Computed values

In-Ga-Zn oxide (amorphous, 10:1:1 metal atomic ratio), In atom (bonded to 5 O; 3.86 Å from the defect) at an O vacancy (charge 0; the missing O was bonded to 2 In and 1 Ga; nearest metals In at 1.7 Å, In at 1.8 Å, Ga at 2.2 Å, In at 3.6 Å and Zn at 3.8 Å) by LAK on r2SCAN geometries (remark: such values missed their lab check, which had only other elements; a learned potential made the glass; it may ionize in a larger cell) => quadrupole coupling C_Q of ¹¹⁵In -117 MHz
gas-phase formation of SiHCl3 and SiH3SiH2Cl from SiCl4 and Si2H6 via ligand exchange by transition-state theory with Eckart tunneling on ωB97M-V//ωB97X-D3(BJ) (remark: not checked against measurements) => log10 of the reaction probability per collision (100 °C, high-pressure limit) -30.0, log10 of the reaction probability per collision (200 °C, high-pressure limit) -24.6, log10 of the reaction probability per collision (300 °C, high-pressure limit) -21.1, log10 of the reaction probability per collision (400 °C, high-pressure limit) -18.7
4-atom W cluster on the Mo(110) surface, no reaction with the surface by r2SCAN+rVV10 (remark: this method missed its lab check) => energy of the heaped or upright form less the flat-lying form 2.45 eV
initially bare Si(100), with buckled dimers (p(2×2)), after adsorbing 3.4 HF per nm², removal of one surface atom as SiF2(g), 1.18 nm² cell by rev-vdW-DF2//r2SCAN+rVV10 (remark: not checked against measurements; an upper bound) => removal energy (at the easiest site found, with any ligands taken from the surface) 4.63 eV
aqueous equilibrium [ReO3(OH)(H2O)] + Cl⁻ + H⁺ ⇌ [ReO3Cl(H2O)2] by PBE0-D3(BJ)/SMD//B3LYP-D4 with no outer waters and a literature proton hydration energy (remark: not checked against measurements, and ωB97M-V/SMD's mean absolute error on binding constants is 8.1 log units) => log10 of the equilibrium constant at 25 °C 2.2
gaseous InCl2(NHMe2), name: dichloro(dimethylamine)indium by ωB97M-V//ωB97X-D3(BJ) (remark: not checked against measurements) => adiabatic ionization energy 6.75 eV
gas-phase protolysis CoCp(CO)2 + HCl → CoCl(CO)2 + CpH by ωB97X-D3(BJ) => reaction entropy at 298 K and 1 bar 61.5 J/(mol K), zero-point contribution to the reaction enthalpy 0.1 kJ/mol
gaseous TeO(OH)⁺, singlet, cation of: hydroxooxotellurium by ωB97X-D3(BJ) => zero-point energy 0.443 eV
Ru (P63/mmc), interstitial N, most stable site, N next to 6 Ru, N taken from NH3 with release of H2 by PBEsol on rescaled r2SCAN geometries (remark: the same calculation in r2SCAN missed its lab check on heats of solution) => solution energy (without zero-point energy) 2.81 eV, solution energy (with zero-point energy from r2SCAN) 2.40 eV
Pt2Si (I4/mmm), r2SCAN structure by DFT-r2SCAN => product ρλ of resistivity and mean free path (constant mean free path, along a) 17.1 ×10⁻¹⁶ Ω m², product ρλ of resistivity and mean free path (constant mean free path, along c) 6.25 ×10⁻¹⁶ Ω m², product ρλ of resistivity and mean free path (constant mean free path, from the conductivity's mean over directions) 10.8 ×10⁻¹⁶ Ω m²
In-Ga-Zn oxide (amorphous, 1:2:1 metal atomic ratio), In atom (bonded to 4 O and 1 H; to 5 O without the defect; 1.93 Å from the defect) at an O vacancy holding one H (charge +1; as H on metal; the missing O was bonded to 1 In, 1 Ga and 1 Zn; nearest metals Ga at 1.8 Å, In at 2.1 Å, Zn at 2.5 Å, Ga at 2.8 Å and Zn at 3.4 Å) by HSE06 on r2SCAN geometries (remark: such values missed their lab check, which had only other elements; a learned potential made the glass) => quadrupole coupling C_Q of ¹¹⁵In 43 MHz
cyclo[C(CH2CH3)(SiCl3)CHCHCHCH]* → EtCp* + SiCl3* on Si-terminated NiSi2(111) by r2SCAN+rVV10//rev-vdW-DF2 (remark: not checked against measurements) => reaction energy (each species adsorbed separately) -0.92 eV